Computed values

InRe2Hf3 (P4/mmm) | r2SCAN | bulk modulus B0 158 GPa
BiBaTlTeO6 (P4/nmm) | HSE06 | calculated VBM–CBM gap 2.7 eV
CsVF6 (cesium hexafluorovanadate(V)) (R-3) | r2SCAN | calculated minimum direct band gap 3.68 eV
CoMo2As3 (P2_1/m) | r2SCAN | bulk modulus B0 140 GPa
dolomite-type CaSnB2O6 | r²SCAN+U, scaled to measurement | Eem(Mn²⁺) from r²SCAN+U 2.30 eV
MgCaSrTeO6 (Pc), (010) face | r2SCAN | surface energy per unit area 1.4 J/m2
ZrSiO4 (I41/amd), (310) surface | r2SCAN | surface energy per unit area 1.3 J/m2
Zr2AlSiSe2 (P-4m2) | r2SCAN | modulus of rigidity 76 GPa | elastic modulus (E) 185 GPa